Calculated properties

LiCl (I-43d) was studied in HSE, where its calculated band gap equals 7.21 eV. Experimentally, LiCl (rock salt, Fm-3m) has a band gap of 9.4 eV (mostly low-temperature values).
Within HSE, Na2Ca6Mg3MnIr4O24 (P-1) is found to have a calculated band gap of 0.57 eV.
Li3WO4(OH) (P1) was studied in HSE, where its calculated band gap equals 5.31 eV.
rhombohedral Y2(CN2)3 (R-3c, #167) was studied in HSE, where its calculated band gap equals 5.22 eV.
Within HSE, triclinic SrSiB2O6 (P1, #1) is found to have a calculated band gap of 7.31 eV.
tetragonal CrTi2O6 (I41md, #109) was studied in r2SCAN+U, where its calculated band gap equals 0.00 eV.
Within HSE, cubic Sr2RuH6 (Fm-3m, #225) is found to have a calculated band gap of 3.64 eV.
Within r²SCAN, orthorhombic ScSi3N5 (Pnma, #62) is found to have a calculated band gap of 3.18 eV.
Within r2SCAN+U, orthorhombic VOF (Fdd2, #43) is found to have a calculated band gap of 2.17 eV.
Within r²SCAN, AgHf2BO6 (P21/c) is found to have a calculated band gap of 1.01 eV.
MnVO3 (P-1) was studied in r2SCAN+U, where its calculated band gap equals 1.30 eV.
monoclinic TiTaN3 (C2/m, #12) was studied in r²SCAN, where its calculated band gap equals 1.50 eV.